DFT results

RPBE//rev-vdW-DF2 predicts that the reaction TiCpCl* → Ti(Cp)* + Cl* on Si-terminated C49-TiSi2(021) (axes a < c < b) (remark: the surface itself rearranges; the saddle has no imaginary mode on a rigid slab; the barrier may be far too high, as the path may not begin at the reactant's lowest pose) has an energy barrier for the surface reaction from the adsorbed initial state of 0.49 eV.
HSE06-D3(BJ)//r²SCAN+rVV10 predicts that the reaction Hf* + F* + Ga(NMe2)3(g) → Hf(NMe2)* + GaF(NMe2)2(g) at a top Hf atom (originally bonded to 5 F and 1 O) on amorphous HfO₂ (6.7 F nm⁻²) (1.19 nm² cell) (remark: not checked against measurements; one patch of a glass that a learned potential made; the surface is metastable, as it has a lower form) has a reaction energy of the ligand's uptake of -0.03 eV.
rev-vdW-DF2 gives CCHCHCO(ads) → CHCHC(ads) + CO(ads) on Rh(111) (remark: not checked against measurements) a surface reaction energy ΔE, each adsorbate in its own cell of -0.43 eV.
r²SCAN with semicore states predicts that an In atom (bonded to 5 O at 2.05 to 2.20 Å) in amorphous indium gallium zinc oxide with an atomic ratio of In:Ga:Zn = 2:1:1 (defect-free, quenched sample 7) (remark: such values missed their lab check, which had only other elements; a learned potential made the glass; the sign means little, as η is near 1) has a ¹¹⁵In quadrupole coupling C_Q (eQV_zz/h) of 152 MHz.
r²SCAN-D4//ωB97X-D3(BJ) gives the dissociative attachment process e + SiCl₄ → Cl⁻ + SiCl₃ in the gas phase (remark: not checked against measurements) a thermochemical threshold at 0 K of 0.96 eV.
HISS predicts that a single F-for-O substitution in amorphous-phase InGaZnO₄ (at an O site originally bonded to Ga at 1.84 Å, Ga at 1.88 Å, Zn at 2.03 Å, Fermi level at the conduction band minimum, against ½F2 and ½O2) (remark: a learned potential made the glass; not checked against measurements; one site in one model; includes a lasting rearrangement of the glass) has a formation energy of the defect in the -1 charge state of 1.82 eV.
HSE06 on r²SCAN+rVV10 geometries predicts that Hf₀.₅Zr₀.₅O₂ (polar orthorhombic, No. 29) doped with V on 12.5% of cation sites and N on 6.25% of anion sites (stress-free, one quasi-random Hf14Zr14V4O60N4 cell, uniform polarization reversal with oxygen crossing the cation planes, through Pbcm) has a theoretical band gap E_g (at the transition state) of 2.14 eV.
r²SCAN on r²SCAN+rVV10 geometries gives a Cl atom (bonded to Hf; Cl-Hf 2.32 Å; one of 2 alike) of intact adsorbed HfCl4 on amorphous SiO₂ surface at a coverage of 4.1 Si-CH₃ groups per nm² (coverage 0.69 per nm²) (remark: one small patch, and a learned potential made the glass; at best metastable, as a reacted form is lower) a net Bader charge of the chlorine atom in the ground state of -0.60 e, a Bader charge of Cl with the core hole (hole charge included) of 0.11 e, an extra electrons in the adsorbate's Bader volumes with the core hole relative to the ground state (overestimate of charge transfer) of 0.09 and a CLS_max − CLS_min for Cl 2p3/2 over like atoms (initial state) of 0.13 eV.
rev-vdW-DF2 gives the reaction Ir(Me-amd)(CO)2* → Ir(CH3NC(CH3)NCH2)(CO)2* + H* on Ir(111) (Me-amd: N,N'-dimethylacetamidinate) (remark: the barrier may be too low, as DFT didn't follow the whole path) a breaking C-H bond distance at the TS of 1.64 angstrom, a rigid-slab imaginary frequency at the first-order saddle point, given as a positive number of 353 1/cm, a Bader charge on the adsorbate in the transition state (net) of -0.18 e and a ZPE(TS) − ZPE(reactant state) of -0.12 eV.
ωB97M-V//ωB97X-D3(BJ) predicts that the gas-phase dissociation SnMe(OH)2 → Sn(OH)2 + CH3 (remark: not checked against measurements) has a bond dissociation energy (BDE) at 0 K of 0.79 eV.
r²SCAN-D4//ωB97X-D3(BJ) predicts that the gas-phase dissociative electron attachment e⁻ + W(NtBu)2(NMe2) → W(NtBu)2 + NMe2⁻ (remark: not checked against measurements) has a thermochemical threshold at 0 K of 3.47 eV.
ωB97M-V//ωB97X-D3(BJ) predicts that gaseous Mo(NtBu)(NH2)⁻ (anion of: amido(tert-butylimido)molybdenum) has a ground-state spin multiplicity (2S + 1) of 3.